Calculated properties

- ordered Hf0.5Zr0.5O2 [P-1, #2], Ar_i, ordered alloy, chemical potentials referenced to the elemental phases: rev-vdW-DF2 with HSE06 band edges (remark: a lower state may be missing; not checked against measurements) midgap formation energy 6.13 eV, lowest-formation-energy charge state at midgap 0.00 e
- amorphous In-Ga-Zn oxide (In:Ga:Zn = 10:1:1), O atom (bonded to 4 In at 2.07 to 2.28 Å), defect-free, quenched sample 7: DFT (r2SCAN) (remark: such values missed their lab check; a learned potential made the glass) ¹⁷O C_Q -2.37 MHz, quadrupolar asymmetry parameter ηQ 0.19
- gaseous Ca(dme)(C5H5)2, from the crystal with space group Fdd2, 2 formula units per primitive cell: rev-vdW-DF2 molecular dipole moment 7.57 D, minimum harmonic wave number 25 cm⁻¹, mean distance between bonded calcium and oxygen atoms 2.479 Å, mean distance between bonded calcium and carbon atoms 2.664 Å
- gas-phase reaction [In(OMe)]2 → 2 In(OMe): a collision-limit estimate on CCSD(T)//PBE0-D3(BJ) (remark: not checked against measurements) log10 k∞ (s⁻¹), upper bound, 200 °C 0.8
- gaseous Mo(PhEt)(CO)3, name: tricarbonyl(ethylbenzene)molybdenum: binary-encounter-Bethe (BEB) theory on G0W0 levels//ωB97X-D3(BJ) (remark: not checked against measurements) total ionization cross section at an incident electron energy of 50 eV 33.2 Å², total ionization cross section at an incident electron energy of 70 eV 35.4 Å², total ionization cross section at an incident electron energy of 100 eV 34.7 Å², total ionization cross section at an incident electron energy of 200 eV 27.9 Å², total ionization cross section at an incident electron energy of 500 eV 16.6 Å², total ionization cross section at an incident electron energy of 1000 eV 10.1 Å²
- amorphous mixed oxide of indium, gallium and zinc in the atomic proportions 4:2:3, O atom (bonded to 2 In and 1 Zn; 2.53 Å from the defect) at an O vacancy holding two H (charge 0; as two H on metals; the missing O was bonded to 1 In, 1 Ga and 2 Zn; nearest metals Ga at 1.6 Å, Zn at 1.9 Å, In at 2.5 Å, Zn at 2.7 Å and Zn at 3.4 Å): DFT (r2SCAN) (remark: not checked against measurements; a learned potential made the glass; with the core hole its sign may differ) initial-state O 1s binding energy relative to the average for oxygen in the defect-free film -0.11 eV, ΔEB(O 1s, initial state) with respect to the same site in the defect-free cell 0.21 eV
- bare α-Al2O3(0001), band of the umbrella of CH3 bonded to N (3 modes per cell) at the reacting site after the step SiMe2(NMe2)2 → SiMe2(NMe2)* + NMe2*, 1.4 nm² cell: DFT (PBEsol) (remark: such values missed their lab check in r2SCAN+rVV10; other bonds also changed, which the equation doesn't show; the product may have lower forms) ω_harm (intensity-weighted mean) 1367 cm⁻¹
- diamond cubic Si [Fd-3m, #227], B_Si–Mn_i center, N↑ − N↓ equivalent to 5 μB at q = +1 and 4 μB at q = 0: hybrid DFT (HSE06) (remark: such values missed their lab check) luminescence band width at 0 K for capture of an electron by the defect with charge +1 0.09 eV, spectral width of the emission at T = 0 K (h⁺ capture, initial q = 0) 0.12 eV
- clean wurtzite ZnO(10-10), ordered monolayer of the phosphonic acid C6H7O3P (R-PO(OH)2 → RPO3H* + H*, R = phenyl, H* on a surface anion), coverage 3.98 molecules nm⁻², 2 per surface cell: optB88-vdW on rev-vdW-DF2 geometries (remark: not checked against measurements; protons moved, so the layer isn't quite the equation's product) per-molecule reaction energy ΔEr (from the uncoated surface and gaseous reactant, ΔEr < 0 favorable) -3.49 eV
- zinc-blende AlAs [F-43m, #216], P_i, N_defect = 1e20 cm^-3, charge state -1, free-carrier scattering omitted: HSE06 (partly with r2SCAN force constants) + T-matrix and Boltzmann transport (remark: the same calculation in r2SCAN missed its lab check on dopants that give free carriers; the defect's scattering is probably a little low; from a small supercell, whose images affect the defect strongly) mean defect-induced phonon scattering rate at 0.5 THz 0.079 ns⁻¹, mean defect-induced phonon scattering rate at 1 THz 1.8 ns⁻¹, mean defect-induced phonon scattering rate at 1.5 THz 19 ns⁻¹, mean defect-induced phonon scattering rate at 2 THz 120 ns⁻¹, mean defect-induced phonon scattering rate at 3 THz 91 ns⁻¹, mean defect-induced phonon scattering rate at 4 THz 74 ns⁻¹
- hexagonal La2O3 [P-3m1], Mn on La's site, charge -1, spin 5/2, about C3v symmetry, nucleus: La with 7 O at 2.33 to 2.79 Å, 3.42 Å from the atom with the most spin, mean of 3 alike: hybrid DFT (HSE06) (remark: hardly checked against measurements for such a metal; the isotropic part lacks core polarization) smallest-magnitude principal value of the ¹³⁹La hyperfine tensor 1.10 MHz, intermediate-magnitude principal value of the ¹³⁹La hyperfine tensor 1.11 MHz, principal ¹³⁹La hyperfine coupling of largest magnitude 1.83 MHz
- O-covered Mo(110) (0.50 ML, threefold sites, 2×1), N atom (in C9H24HfN3; bonded to 2 C and Hf, and to Mo of the surface) of reacted Hf(NEtMe)4 (split into C9H24HfN3 (on Mo and O) and C3H8N (on Mo)), coverage 0.55 × 10¹⁴ cm⁻²: RPBE ΔSCF on r2SCAN+rVV10 geometries (remark: its lab check passed, but had no case like this; other products may be lower) N 1s core-level binding energy relative to EF (calibrated against one experimental peak) 398.13 eV
- zircon-type HfSiO4, Ti_Hf–V_Hf center, most stable geometry for each charge state: DFT (r2SCAN) (remark: not checked against measurements) charge-state transition level (0/−2) referenced to the VBM 0.84 eV, d(ET − EV)/dp, 0/-2 level 13 meV/GPa, pressure derivative of the (0/-2) level depth below the conduction-band minimum 11 meV/GPa
- amorphous ternary oxide containing indium and gallium in a mole ratio of 2 to 1, O atom (neighbours Ga at 1.85 Å (which has 4 O), In at 2.24 Å (5 O), In at 2.34 Å (5 O), In at 2.54 Å (6 O); 2.3 Å from the defect) at an O vacancy holding one H (charge +1; as H on metal; the missing O was bonded to 2 In and 2 Ga; nearest metals Ga at 1.8 Å, In at 2.2 Å, Ga at 2.3 Å, In at 2.4 Å and Ga at 3.4 Å): r2SCAN ΔSCF (remark: not checked against measurements; a learned potential made the glass; the structure isn't a minimum in HSE06; without the cell's charged background, about 0.2 eV higher per unit of positive charge) O 1s binding energy relative to the average for oxygen in the defect-free film 0.24 eV
- HfO2 [Pca21], Sr on Hf's site, charge -1, spin 1/2, about C1 symmetry, nucleus: O with 1 O at 2.07 Å, 2 Hf at 2.08 Å and 1 Sr at 2.33 Å, with the most spin: DD-PBE0 on HSE06 geometries (remark: this charge is never the stable one; the electron may be partly the host's own) isotropic hyperfine interaction with the oxygen-17 nucleus -51.2 MHz, ¹⁷O anisotropic HFCC A_aniso (A∥ = A_iso + 2A_aniso) -95.4 MHz, quadrupolar coupling constant χ of oxygen-17 -9.79 MHz, site spin magnetisation (Voronoi-cell integration) 0.587 electrons
- perovskite-type CaTiO3 in which lanthanum replaces 1 of the calcium atoms and gallium replaces 1 of the titanium atoms in 8 formula units, single quasirandom supercell with P1 symmetry at zero stress, pseudocubic axes a, b, c from shortest to longest: DFT (PBEsol) (remark: not checked against measurements; the perovskite cell's tilts and polarity may come from its cation order) average cation–anion–cation bond angle between linked octahedra 154.4 deg, largest absolute difference between a cell angle and 90° 1.0 deg
- the gas-phase protolysis MoO2(CH3O)Br + CH3OH → MoO2(CH3O)2 + HBr: r2SCAN-D4//ωB97X-D3(BJ) (remark: the same calculation in ωB97M-V missed its lab check on activation energies; the saddle lies below the separated products) enthalpy of activation at 298 K (singlet pathway, from separated reactants) 11.9 kJ mol⁻¹
- gas-phase dissociative electron attachment e⁻ + SiMe3(nBu) → SiMe2(nBu) + CH3⁻: CCSD(T)//ωB97X-D3(BJ) (remark: not checked against measurements) Eth (thermochemical, 0 K) 3.90 eV
- Ru [P6_3/mmc, #194], Si-F pair (Si on Ru's site and F off-centre on a vacant Ru site), supercell of 96 sites, pair distance 2.91 Å, ideal sites 2.71 Å apart, 1 shared host neighbour, F with 3 neighbouring Ru: DFT (r2SCAN) (remark: this method missed its lab check on indium's pairs in Cu and Ag; may include binding to the vacancy beside F; the interaction reaches far, so further shells and periodic images may matter) binding energy (positive for attraction) 0.316 eV
- V2AlC [P6_3/mmc, #194], Cl_i, Cl2 partial pressure of 1 bar, provided no compound precipitates: RPBE on rescaled r2SCAN geometries (remark: not checked against measurements) log10 of the equilibrium concentration of dissolved Cl in atoms per host atom at 100 °C -52.3, log10 of the equilibrium concentration of dissolved Cl in atoms per host atom at 400 °C -31.4, log10 of the equilibrium concentration of dissolved Cl in atoms per host atom at 800 °C -21.7
- pristine (101) facet of anatase TiO2, As atom (bonded to 3 H, and to Ti of the surface) of intact adsorbed AsH3, coverage 0.86 × 10¹⁴ cm⁻²: PBEsol ΔSCF on r2SCAN+rVV10 geometries (remark: its lab check passed, but had no case like this; its calibration, in a metal, may not carry over) As 3d5/2 core ionization energy (relative to the vacuum level of the surface with no adsorbate, calibrated using one experimental peak) 48.40 eV
- β-ZrF4(100) with one ZrF4 adunit, reaction Zr* + 4 F* + 4 Ga(NMe2)3(g) → Zr(NMe2)4(g) + 4 GaF(NMe2)2(g) at the added Zr atom (originally bonded to 6 F), surface unit cell of 1.54 nm²: RPBE//r2SCAN+rVV10 (remark: r2SCAN+rVV10 missed its lab check on which materials etch) overall energy of reaction per atom etched 1.48 eV
- alpha-GaN, Ca_Ga–Ca_Ga center, charge -1, spin 1/2, about Cs symmetry, nucleus: Ga with 4 N at 1.91 to 1.94 Å, 1.91 Å from the atom with the most spin, mean of 2 alike: hybrid DFT (HSE06) (remark: the isotropic part lacks core polarization) gallium-69 contact hyperfine constant -97.9 MHz, dipolar hyperfine coupling T(⁶⁹Ga) (A∥ = A_iso + 2T) -1.40 MHz
- splitting of the Si–Si bond of the Si model cluster SiH3-SiH3 on reaction with the NH2O⁻ anion under aqueous conditions, 3 additional explicit water molecules, 1 M etchant, associative mechanism: r2SCAN-D4/SMD//B3LYP-D4 (remark: this method missed its lab check; in ωB97M-V/SMD it lies below a neighboring minimum, so is no barrier from that side; the vibrations don't confirm a saddle) Gibbs energy of the second transition state relative to the separated reactants (Si-O forms and Si-Si breaks, 25 °C) 52.1 kJ/mol